Calculated properties

When anti-site disordering in Al3Ru2 (space group I4/mmm) (long-range order parameter S = 0.00, with 1 fully ordered and 0 fully disordered) is calculated with DFT-PBEsol (remark: the lattice partly rebuilt itself on relaxing; a cell changed shape, which a film might not allow), the typical dNN(Ru–Ru) is 2.70 Å, the typical separation of Ru from its nearest Al neighbour is 2.50 Å and the typical dNN(Al–Al) is 2.63 Å.